Calculated properties

Crystal & Space group & Case & Theory & Remark & Result \\
\hline
Ga₂O₃ in the amorphous phase & - & O atom (bonded to 3 Ga; 2.89 Å from the defect) at an O vacancy (charge +2; the missing O was bonded to 3 Ga; nearest metals Ga at 2.3 Å, Ga at 2.3 Å, Ga at 2.5 Å, Ga at 3.1 Å and Ga at 3.1 Å) & HSE06 on r2SCAN geometries & such values missed their lab check; a learned potential made the glass & ¹⁷O QCC (C_Q) 5.88 MHz \\
binding of C₃H₂O₄²⁻ to [Ru(C₃H₂O₄)(H₂O)₄] in water to give [Ru(C₃H₂O₄)₂(H₂O)₂]²⁻ and 2 H₂O & - & ligand, in any protonation state: malonate & r2SCAN-D4/SMD//B3LYP-D4 with 12 explicit outer waters & the same calculation in ωB97M-V/SMD missed its lab check; the method's mean absolute error on like measurements is 2.9 log units & log K for binding at 25 °C 4.6 \\
one Mn atom on free-standing graphene with a single C vacancy under 2% biaxial tensile strain & - & - & HSE06+rVV10 on r2SCAN+rVV10 geometries & the same calculation in r2SCAN+rVV10 missed its lab check & energy at the most stable site relative to an adatom on the pristine sheet -5.50 eV; energy change from an adatom on the pristine sheet to the transition state for crossing the sheet -3.38 eV \\
gas-phase reaction MoO2(acac)2 + cyclo[NHSiH2NHSiH2] → MoO(cyclo[NSiH2NHSiH2])(acac)2(OH) & - & second reactant: a molecular model of a silazane ring of two Si; surface modeled: silicon nitride; acac: acetylacetonate & PBE0-D3(BJ)//ωB97X-D3(BJ) & not checked against measurements; a structure keeps a stray imaginary mode & 298 K activation enthalpy for the singlet channel measured from the separated-reactant asymptote 116.8 kJ/mol \\
atomic H adsorbed on Ru(10-15) precovered with 1.8 dmbd per nm² & - & 1.69 nm² cell, dmbd: 2,3-dimethylbutadiene & RPBE//rev-vdW-DF2 & the same calculation in rev-vdW-DF2 missed its lab check on clean surfaces & formation energy w.r.t. H₂ gas -0.51 eV \\
quartz (O₂Si) & P3₂21, no. 154 & aluminum substituting for silicon adjacent to germanium substituting for silicon, overall spin moment 1 μB when the defect charge is 0, 0 μB when it is -1 & DFT (r2SCAN) & from an extrapolated curve; such values missed their lab check & Franck–Condon shift dFC in charge state 0, from the geometry of charge state -1 0.55 eV; mean number of phonons emitted (Huang–Rhys factor) on relaxing in charge state 0 from the charge -1 geometry 9.4 \\
Ar at the Σ5 (001) twist boundary in body-centred cubic Mo & - & substitutional at the most open Mo site, one solute per 0.99 nm² & DFT (r2SCAN) & this method missed its lab check & solute segregation energy, referenced to a substitutional site in bulk Mo (negative values favour segregation) -1.66 eV \\
monoclinic HfO2 & P21/c & S on O's site next to a vacancy of O, on the O site with 3 Hf neighbours at a mean 2.08 Å and the O site with 3 Hf neighbours at a mean 2.08 Å, net spin 1 μB at charge -1 and 0 μB at charge -2 & DD-r2SCAN & it has rearranged away from the named sites; one charge is never the lowest (negative U); the host also self-traps holes; such values missed their lab check & emission FWHM at 0 K for hole capture in charge state -2 0.44 eV \\
PTa & I4₁md, no. 109 & unsupported nanowire of diameter 2.05 nm with its axis along [100], made, 70-atom Ta₃₅P₃₅ repeat unit, axial transport at 300 K & RPBE on rescaled r2SCAN geometries & not checked against measurements; partly reconstructed from the ideal cut; the k-mesh may miscount a channel & ballistic Landauer conductance 8.26 G₀; conductance per unit cross-section in the ballistic limit 0.190 ×10¹⁵ S/m²; ballistic conductance per unit area normalised by its bulk value 3.77; ratio of electrical conductivity to that of the bulk for a common constant relaxation time 1.12; relative contribution of the higher-conductance spin channel to the ballistic conductance 56 % \\
the aqueous cleavage of the Si-O bond of Si-OH at a corner of the cage Si4O6, whose other corners bear H (a cluster model of SiO2) by water & - & 3 further explicit waters, in pure water, associative path & ωB97M-V/C-PCM//B3LYP-D4 & this method missed its lab check; in ωB97M-V/SMD it lies below a neighboring minimum, so is no barrier from that side & TS2 free energy referenced to the free reactants (H-transfer step, T = 25 °C) 46.7 kJ/mol; ΔG‡ for H transfer via TS3 measured from the separated reactants at 25 °C 47.5 kJ/mol \\
amorphous ternary oxide containing indium and gallium in a mole ratio of 3 to 1 & - & O atom (bonded to 2 In and 1 Ga; 3.50 Å from the defect) at an O vacancy with one H 3.6 Å away (charge -1; as H on metal; the missing O was bonded to 3 In and 1 Ga; the metals nearest to the vacant site are Ga at 1.3 Å, In at 1.7 Å, In at 2.6 Å, In at 2.6 Å and In at 3.7 Å) & HSE06 on r2SCAN geometries & such values missed their lab check; a learned potential made the glass; metals trap two of the electrons, and in HSE06 such forms are almost never as stable as charge +1 & ¹⁷O QCC (C_Q) 5.85 MHz \\
zinc-blende ZnS & F-43m & Na on Zn's site next to a vacancy of S, in its lowest form at each charge & hybrid DFT (HSE06) & not checked against measurements & (+/-) level relative to the valence band maximum 2.07 eV; pressure coefficient of the energy separation from the VBM up to the (+1/-1) level -105 meV/GPa; linear pressure coefficient of E_CBM − ε(+1/-1) 168 meV/GPa \\
V_N–2H complex near the Al₂O₃/Al₀.₂₅Ga₀.₇₅N(0001) interface & - & in the Al₀.₂₅Ga₀.₇₅N, 1.5 Å away from interface 1 with Al₂O₃, gallium face (0001) & hybrid DFT (HSE06) & one site in one model & total spin magnetic moment (q = -1) 0.00 μ_B \\
clean Ge(100)-p(2×2) with buckled dimers & - & band of the rock of CH3 bonded to N (the 2nd highest in wavenumber of 4 such; one mode per cell) at the reacting site after the step SiMe3(NMe2) → SiMe3* + NMe2*, simulation cell of 1.3 nm² & DFT (PBEsol) & the product may have lower forms & harmonic vibrational frequency 1092 cm⁻¹ \\
alpha-Al2O3 & R-3c & C on O's site next to a vacancy of O, net spin 1 μB at charge -1 and 0 μB at charge -2, in a metastable form at charge -2 & DD-r2SCAN & - & mass-weighted structural difference ΔQ = (Σ mi ΔR_i²)^½ between charge states -1 and -2 2.15 amu^½ Å; max. atomic displacement, -1/-2 0.29 Å \\
gaseous PO(OH) & - & name: hydroxooxophosphorus & binary-encounter-Bethe (BEB) theory on Hartree-Fock orbitals with an ωB97M-V threshold & this method missed its lab check & peak electron-impact TICS 5.69 Å² \\